Computed values

When a surface O atom (bonded to 2 Ga, and to Si of the adsorbate; level with the adsorbate-free surface's top heavy atom; one of 2 alike) beside reacted SiH2Cl2 (split into SiH2 (on O) and 2 × Cl (on Ga)) on bare β-Ga2O3 (010) surface (coverage 0.73 per nm²) is calculated with r²SCAN+rVV10 (remark: the surface is metastable, as it has a lower form; other products may be lower), the shortest bond length O-Ga is 1.97 Å, the longest bond length O-Ga is 1.99 Å and the bond length O-Si (to the adsorbate) is 1.66 Å.